* amorphous In-Ga-Zn-O (In:Ga:Zn = 2:1:1), O atom (neighbours Ga at 1.92 Å (which has 5 O), Ga at 1.98 Å (5 O), Zn at 2.04 Å (4 O), In at 2.29 Å (6 O)), undefected host, quenched structure no. 8, broadening width 1 eV, energies corrected to reproduce the experimental peak in ZnO: r2SCAN with a full core hole (remark: such values missed their lab check; a learned potential made the glass) O K-edge onset energy (σ = 0.25 Mb) 532.31 eV, E_centroid (O K-edge XAS, 528–548 eV) 538.89 eV, 1st peak energy in O K-XANES (of 4 peaks) 534.0 eV, hν at the 2nd of 4 O K-edge absorption maxima 538.3 eV, energy of the 3rd of 4 peaks in the O K-edge XAS spectrum 539.7 eV, photon energy of the 4th of 4 absorption maxima at the oxygen K edge 542.4 eV
* amorphous In-Ga-Zn-O (In:Ga:Zn = 2:1:2), O atom (neighbours Zn at 1.97 Å (which has 4 O), In at 2.04 Å (6 O), In at 2.09 Å (5 O)), undefected host, quenched structure no. 6, broadening width 1 eV, energies corrected to reproduce the experimental peak in ZnO: r2SCAN with half a core hole (remark: such values missed their lab check; a learned potential made the glass) O K-edge onset energy (σ = 0.25 Mb) 531.60 eV, E_centroid (O K-edge XAS, 528–548 eV) 538.46 eV, 1st peak energy in O K-XANES (of 2 peaks) 535.3 eV, hν at the 2nd of 2 O K-edge absorption maxima 538.9 eV
* amorphous In-Ga-Zn-O (In:Ga:Zn = 1:4:1), O atom (neighbours Ga at 1.86 Å (which has 5 O), Ga at 1.89 Å (5 O), In at 2.11 Å (5 O)), undefected host, quenched structure no. 7, broadening width 1 eV, energies corrected to reproduce the experimental peak in ZnO: r2SCAN with a full core hole (remark: such values missed their lab check; a learned potential made the glass) O K-edge onset energy (σ = 0.25 Mb) 532.02 eV, E_centroid (O K-edge XAS, 528–548 eV) 538.71 eV, 1st peak energy in O K-XANES (of 2 peaks) 534.9 eV, hν at the 2nd of 2 O K-edge absorption maxima 538.9 eV
* amorphous In-Ga-Zn oxide (In:Ga:Zn = 2:2:1), O atom (neighbours Zn at 1.91 Å (which has 4 O), Zn at 1.95 Å (5 O), In at 2.05 Å (5 O)), defect-free, quenched sample 5, rearranged to a lower form, 1 eV broadening, energy scale calibrated to ZnO's measured peak: r2SCAN with a full core hole (remark: such values missed their lab check; a learned potential made the glass) O K-edge onset energy (σ = 0.25 Mb) 530.89 eV, E_centroid (O K-edge XAS, 528–548 eV) 538.43 eV, 1st peak energy in O K-XANES (of 4 peaks) 532.0 eV, hν at the 2nd of 4 O K-edge absorption maxima 534.6 eV, energy of the 3rd of 4 peaks in the O K-edge XAS spectrum 536.5 eV, photon energy of the 4th of 4 absorption maxima at the oxygen K edge 541.4 eV
* a-InGaZnO4 at a low density of 5.53 g/cm³, O atom (neighbours Zn at 1.87 Å (which has 3 O), Zn at 1.90 Å (4 O), In at 2.07 Å (4 O)), undefected host, quenched structure no. 8, broadening width 1 eV, energies corrected to reproduce the experimental peak in ZnO: r2SCAN with a full core hole (remark: such values missed their lab check; a learned potential made the glass) O K-edge onset energy (σ = 0.25 Mb) 531.29 eV, E_centroid (O K-edge XAS, 528–548 eV) 538.70 eV, 1st peak energy in O K-XANES (of 4 peaks) 533.7 eV, hν at the 2nd of 4 O K-edge absorption maxima 536.3 eV, energy of the 3rd of 4 peaks in the O K-edge XAS spectrum 540.3 eV, photon energy of the 4th of 4 absorption maxima at the oxygen K edge 546.7 eV
* amorphous In-Ga-Zn-O (In:Ga:Zn = 1:3:6), O atom (neighbours Ga at 1.84 Å (which has 4 O), Zn at 1.95 Å (4 O), Zn at 1.97 Å (5 O), Zn at 2.35 Å (5 O)), undefected host, quenched structure no. 5, broadening width 1 eV, energies corrected to reproduce the experimental peak in ZnO: r2SCAN with half a core hole (remark: such values missed their lab check; a learned potential made the glass) O K-edge onset energy (σ = 0.25 Mb) 532.67 eV, E_centroid (O K-edge XAS, 528–548 eV) 538.76 eV, 1st peak energy in O K-XANES (of 3 peaks) 536.1 eV, hν at the 2nd of 3 O K-edge absorption maxima 542.4 eV, energy of the 3rd of 3 peaks in the O K-edge XAS spectrum 545.8 eV
* amorphous indium gallium oxide with an atomic In:Ga ratio of 2:1, O atom (neighbours Ga at 1.88 Å (which has 5 O), In at 2.03 Å (4 O), In at 2.28 Å (6 O), In at 2.31 Å (6 O); 3.87 Å from the defect) at an O vacancy (charge +2; the missing O was bonded to 2 In and 1 Ga; nearest metals Ga at 2.0 Å, In at 2.0 Å, In at 2.5 Å, In at 3.4 Å and In at 3.4 Å), broadening width 1 eV, energies corrected to reproduce the experimental peak in ZnO: LAK with a full core hole on r2SCAN geometries (remark: such values missed their lab check; a learned potential made the glass) O K-edge onset energy (σ = 0.25 Mb) 531.52 eV, E_centroid (O K-edge XAS, 528–548 eV) 538.63 eV, 1st peak energy in O K-XANES (of 4 peaks) 534.2 eV, hν at the 2nd of 4 O K-edge absorption maxima 535.6 eV, energy of the 3rd of 4 peaks in the O K-edge XAS spectrum 538.1 eV, photon energy of the 4th of 4 absorption maxima at the oxygen K edge 541.9 eV
* amorphous indium zinc oxide with an atomic In:Zn ratio of 1:2, O atom (neighbours Zn at 1.96 Å (which has 4 O), Zn at 2.05 Å (4 O), In at 2.22 Å (6 O), In at 2.24 Å (5 O)), undefected host, quenched structure no. 1, broadening width 1 eV, energies corrected to reproduce the experimental peak in ZnO: r2SCAN with a full core hole (remark: such values missed their lab check; a learned potential made the glass) O K-edge onset energy (σ = 0.25 Mb) 531.31 eV, E_centroid (O K-edge XAS, 528–548 eV) 538.59 eV, 1st peak energy in O K-XANES (of 2 peaks) 532.8 eV, hν at the 2nd of 2 O K-edge absorption maxima 537.8 eV
* amorphous In-Ga-Zn oxide (In:Ga:Zn = 2:1:3), O atom (neighbours Zn at 2.02 Å (which has 5 O), In at 2.10 Å (5 O), In at 2.23 Å (6 O)), defect-free, quenched sample 4, 1 eV broadening, energy scale calibrated to ZnO's measured peak: r2SCAN with a full core hole (remark: such values missed their lab check; a learned potential made the glass) O K-edge onset energy (σ = 0.25 Mb) 531.09 eV, E_centroid (O K-edge XAS, 528–548 eV) 538.04 eV, 1st peak energy in O K-XANES (of 3 peaks) 532.5 eV, hν at the 2nd of 3 O K-edge absorption maxima 536.6 eV, energy of the 3rd of 3 peaks in the O K-edge XAS spectrum 538.9 eV
* amorphous indium gallium oxide with an atomic In:Ga ratio of 1:5, O atom (neighbours Ga at 1.95 Å (which has 5 O), In at 2.08 Å (5 O), In at 2.09 Å (6 O), Ga at 2.27 Å (5 O)), undefected host, quenched structure no. 1, broadening width 1 eV, energies corrected to reproduce the experimental peak in ZnO: LAK with a full core hole on r2SCAN geometries (remark: such values missed their lab check; a learned potential made the glass) O K-edge onset energy (σ = 0.25 Mb) 531.98 eV, E_centroid (O K-edge XAS, 528–548 eV) 538.74 eV, 1st peak energy in O K-XANES (of 3 peaks) 534.0 eV, hν at the 2nd of 3 O K-edge absorption maxima 538.6 eV, energy of the 3rd of 3 peaks in the O K-edge XAS spectrum 542.4 eV
* amorphous gallium zinc oxide with an atomic Ga:Zn ratio of 1:2, O atom (neighbours Ga at 1.83 Å (which has 4 O), Zn at 1.88 Å (4 O), Zn at 1.92 Å (4 O); 3.75 Å from the defect) at an O vacancy (charge +2; the missing O was bonded to 1 Ga and 2 Zn; nearest metals Zn at 2.4 Å, Ga at 2.4 Å, Zn at 3.0 Å, Zn at 3.2 Å and Zn at 3.5 Å), broadening width 1 eV, energies corrected to reproduce the experimental peak in ZnO: LAK with a full core hole on r2SCAN geometries (remark: such values missed their lab check; a learned potential made the glass) O K-edge onset energy (σ = 0.25 Mb) 531.90 eV, E_centroid (O K-edge XAS, 528–548 eV) 538.65 eV, 1st peak energy in O K-XANES (of 3 peaks) 536.5 eV, hν at the 2nd of 3 O K-edge absorption maxima 539.1 eV, energy of the 3rd of 3 peaks in the O K-edge XAS spectrum 544.8 eV
* amorphous Ga-Zn oxide (Ga:Zn = 1:5), O atom (of a hydroxyl; neighbours Zn at 2.00 Å (which has 4 O), Zn at 2.11 Å (4 O), Zn at 2.14 Å (4 O); H at 0.972 Å; 0.97 Å from the defect) at interstitial H (charge +1; as a hydroxyl; nearest metals Zn at 2.4 Å, Zn at 2.5 Å, Zn at 2.5 Å, Zn at 2.6 Å and Zn at 2.6 Å), 1 eV broadening, energy scale calibrated to ZnO's measured peak: LAK with a full core hole on r2SCAN geometries (remark: such values missed their lab check; a learned potential made the glass) O K-edge onset energy (σ = 0.25 Mb) 533.50 eV, E_centroid (O K-edge XAS, 528–548 eV) 539.22 eV, 1st peak energy in O K-XANES (of 4 peaks) 535.0 eV, hν at the 2nd of 4 O K-edge absorption maxima 537.2 eV, energy of the 3rd of 4 peaks in the O K-edge XAS spectrum 538.9 eV, photon energy of the 4th of 4 absorption maxima at the oxygen K edge 545.1 eV
* amorphous In-Ga-Zn-O (In:Ga:Zn = 4:1:1), O atom (neighbours Zn at 1.90 Å (which has 4 O), Zn at 1.94 Å (4 O), In at 2.07 Å (5 O)), undefected host, quenched structure no. 6, broadening width 1 eV, energies corrected to reproduce the experimental peak in ZnO: r2SCAN with half a core hole (remark: such values missed their lab check; a learned potential made the glass) O K-edge onset energy (σ = 0.25 Mb) 531.11 eV, E_centroid (O K-edge XAS, 528–548 eV) 538.77 eV, 1st peak energy in O K-XANES (of 3 peaks) 534.4 eV, hν at the 2nd of 3 O K-edge absorption maxima 537.4 eV, energy of the 3rd of 3 peaks in the O K-edge XAS spectrum 544.7 eV
* In2O3 in the amorphous state, O atom (neighbours In at 2.06 Å (which has 5 O), In at 2.07 Å (5 O), In at 2.07 Å (6 O); 2.51 Å from the defect) at an O vacancy (charge 0; the missing O was bonded to 4 In; nearest metals In at 1.9 Å, In at 2.0 Å, In at 2.4 Å, In at 2.5 Å and In at 3.6 Å), broadening width 1 eV, energies corrected to reproduce the experimental peak in ZnO: r2SCAN with a full core hole (remark: such values missed their lab check; a learned potential made the glass; it may ionize in a larger cell) O K-edge onset energy (σ = 0.25 Mb) 531.31 eV, E_centroid (O K-edge XAS, 528–548 eV) 538.30 eV, 1st peak energy in O K-XANES (of 4 peaks) 532.6 eV, hν at the 2nd of 4 O K-edge absorption maxima 536.7 eV, energy of the 3rd of 4 peaks in the O K-edge XAS spectrum 539.5 eV, photon energy of the 4th of 4 absorption maxima at the oxygen K edge 543.3 eV
* amorphous indium zinc oxide with an atomic In:Zn ratio of 5:1, O atom (neighbours In at 2.03 Å (which has 6 O), In at 2.04 Å (5 O), In at 2.10 Å (5 O)), undefected host, quenched structure no. 3, broadening width 1 eV, energies corrected to reproduce the experimental peak in ZnO: r2SCAN with half a core hole (remark: such values missed their lab check; a learned potential made the glass) O K-edge onset energy (σ = 0.25 Mb) 531.48 eV, E_centroid (O K-edge XAS, 528–548 eV) 538.70 eV, 1st peak energy in O K-XANES (of 3 peaks) 536.0 eV, hν at the 2nd of 3 O K-edge absorption maxima 537.8 eV, energy of the 3rd of 3 peaks in the O K-edge XAS spectrum 546.2 eV
* amorphous gallium zinc oxide with an atomic Ga:Zn ratio of 2:1, O atom (neighbours Ga at 1.89 Å (which has 4 O), Ga at 1.96 Å (5 O), Ga at 2.17 Å (5 O), Ga at 2.18 Å (5 O)), undefected host, quenched structure no. 2, broadening width 1 eV, energies corrected to reproduce the experimental peak in ZnO: r2SCAN with a full core hole (remark: such values missed their lab check; a learned potential made the glass) O K-edge onset energy (σ = 0.25 Mb) 532.75 eV, E_centroid (O K-edge XAS, 528–548 eV) 538.64 eV, 1st peak energy in O K-XANES (of 3 peaks) 534.7 eV, hν at the 2nd of 3 O K-edge absorption maxima 541.2 eV, energy of the 3rd of 3 peaks in the O K-edge XAS spectrum 546.3 eV
* amorphous indium gallium oxide with an atomic In:Ga ratio of 3:1, O atom (neighbours Ga at 1.88 Å (which has 4 O), Ga at 2.15 Å (6 O), In at 2.18 Å (6 O), In at 2.38 Å (6 O)), undefected host, quenched structure no. 5, broadening width 1 eV, energies corrected to reproduce the experimental peak in ZnO: r2SCAN with half a core hole (remark: such values missed their lab check; a learned potential made the glass) O K-edge onset energy (σ = 0.25 Mb) 531.99 eV, E_centroid (O K-edge XAS, 528–548 eV) 538.55 eV, 1st peak energy in O K-XANES (of 3 peaks) 534.9 eV, hν at the 2nd of 3 O K-edge absorption maxima 538.6 eV, energy of the 3rd of 3 peaks in the O K-edge XAS spectrum 540.8 eV
* amorphous In-Ga-Zn-O (In:Ga:Zn = 5:1:3), O atom (neighbours Zn at 2.02 Å (which has 5 O), In at 2.03 Å (5 O), In at 2.05 Å (6 O)), undefected host, quenched structure no. 5, broadening width 1 eV, energies corrected to reproduce the experimental peak in ZnO: LAK with a full core hole on r2SCAN geometries (remark: such values missed their lab check; a learned potential made the glass) O K-edge onset energy (σ = 0.25 Mb) 531.29 eV, E_centroid (O K-edge XAS, 528–548 eV) 538.22 eV, 1st peak energy in O K-XANES (of 3 peaks) 532.8 eV, hν at the 2nd of 3 O K-edge absorption maxima 536.3 eV, energy of the 3rd of 3 peaks in the O K-edge XAS spectrum 539.7 eV
* amorphous indium zinc oxide with an atomic In:Zn ratio of 2:1, O atom (of a hydroxyl; neighbours Zn at 1.91 Å (which has 4 O), In at 2.30 Å (6 O); H at 0.976 Å; 0.98 Å from the defect) at interstitial H (charge +1; as a hydroxyl; nearest metals Zn at 2.4 Å, In at 2.6 Å, In at 2.8 Å, In at 2.9 Å and In at 3.0 Å), broadening width 1 eV, energies corrected to reproduce the experimental peak in ZnO: LAK with a full core hole on r2SCAN geometries (remark: such values missed their lab check; a learned potential made the glass; the structure isn't a minimum in HSE06) O K-edge onset energy (σ = 0.25 Mb) 532.90 eV, E_centroid (O K-edge XAS, 528–548 eV) 539.29 eV, 1st peak energy in O K-XANES (of 2 peaks) 537.3 eV, hν at the 2nd of 2 O K-edge absorption maxima 539.8 eV
* amorphous In-Ga-Zn-O (In:Ga:Zn = 3:2:1), O atom (neighbours Ga at 2.07 Å (which has 5 O), In at 2.13 Å (6 O), In at 2.16 Å (6 O), In at 2.27 Å (6 O)), undefected host, quenched structure no. 7, broadening width 1 eV, energies corrected to reproduce the experimental peak in ZnO: r2SCAN with a full core hole (remark: such values missed their lab check; a learned potential made the glass) O K-edge onset energy (σ = 0.25 Mb) 531.87 eV, E_centroid (O K-edge XAS, 528–548 eV) 538.46 eV, 1st peak energy in O K-XANES (of 2 peaks) 533.9 eV, hν at the 2nd of 2 O K-edge absorption maxima 538.3 eV
* Ga2O3 in the amorphous state, O atom (neighbours Ga at 1.80 Å (which has 4 O), Ga at 1.84 Å (4 O), Ga at 2.10 Å (5 O); 2.5 Å from the defect) at an O vacancy (charge 0; the missing O was bonded to 4 Ga; nearest metals Ga at 1.2 Å, Ga at 1.7 Å, Ga at 2.2 Å, Ga at 2.5 Å and Ga at 3.5 Å), broadening width 1 eV, energies corrected to reproduce the experimental peak in ZnO: LAK with a full core hole on r2SCAN geometries (remark: such values missed their lab check; a learned potential made the glass) O K-edge onset energy (σ = 0.25 Mb) 532.40 eV, E_centroid (O K-edge XAS, 528–548 eV) 538.83 eV, 1st peak energy in O K-XANES (of 5 peaks) 533.7 eV, hν at the 2nd of 5 O K-edge absorption maxima 536.8 eV, energy of the 3rd of 5 peaks in the O K-edge XAS spectrum 538.6 eV, photon energy of the 4th of 5 absorption maxima at the oxygen K edge 543.2 eV